Calculated properties

Q: What does DFT (r2SCAN) give for an O atom (neighbours Ga at 1.86 Å (which has 4 O), Ga at 1.99 Å (5 O), Zn at 2.04 Å (4 O), Zn at 2.47 Å (4 O); 2.45 Å from the defect) at an O vacancy holding one H (charge +1; as H on metal; the missing O was bonded to 1 Ga and 3 Zn; nearest metals Ga at 1.8 Å, Zn at 2.1 Å, Zn at 2.3 Å, Zn at 2.8 Å and Zn at 2.9 Å) in a-InGaZnO₄ (cooling rate 270 K/ps) (remark: such values missed their lab check; a learned potential made the glass)?
A: The nuclear quadrupole coupling constant C_Q of ¹⁷O is -3.21 MHz and the quadrupolar asymmetry parameter η_Q is 0.77.